PET-OMAD-S (machine-learned potential) gives the magnesium indium vanadium oxide Mg2InVO6 (Cc) (+2% (001) biaxial strain) a strain energy per atom of 4.502 meV atom⁻¹ and a half-trace of the in-plane stress tensor (compression negative) of 2.905 GPa.
SevenNet-l3i5+D3(BJ) (machine-learned potential) gives the scandium bismuth oxide ScBiO4 (I-4) (remark: without LO-TO splitting) a highest optical phonon frequency at Γ of 765 cm⁻¹.
PET-MAD-S 1.6 (machine-learned potential) gives W2Si3Ge (Amm2) (+2.4% (001) biaxial strain) a strain energy per atom of 19.86 meV atom⁻¹ and a half-trace of the in-plane stress tensor (compression negative) of 9.302 GPa.
PET-OMAD-S+D3(BJ) (machine-learned potential) gives the lithium tantalum niobium oxide Li2TaNbO6 (R3) a volume of 10.2 A^3/atom.
optB88-vdW gives a nanosheet of Zr3S5Se (remark: doubtful) an E_vac − E_CBM of 5.40 eV.
MACE-MPA-0 (machine-learned potential) predicts that the hafnium titanium vanadium oxide Hf2TiVO8 (P2) (ε_[010] = +2.4%, uniaxial) has a volume of 13.0 A^3/atom.
r2SCAN+rVV10 gives the tin platinum sulfide SnPtS4 (P-3m1) an E_form of -0.55 eV per atom.
DFT-PBEsol predicts that the barium titanium tin oxide Ba2TiSnO6 (Fm-3m) (remark: doubtful: it includes the strain energy of another functional's geometry) has an E_form of -2.75 eV per atom.
DFT-PBE gives TaNb2Ru3 (P4/mmm) a volume of 16.0 A^3/atom.
In experiments on unstrained Ga0.5In0.5P (alloy, F-43m), the band gap is 1.9 eV (298 K, direct, random alloy (disordered Ga/In)). HSE06@PBE gives the indium gallium phosphide InGaP2 (P3m1) (-1.6% (0001) biaxial strain) a computed smallest direct gap of 1.304 eV.
GLLB-SC gives ScInYGaN4 (P2/m) (ε_[100] = -0.8%, uniaxial) a hole effective mass (harmonic mean over directions) of 0.559 mₑ.
DFT-PBE predicts that HfZrSi2O8 (Pmm2) has a computed band gap of 1.30 eV.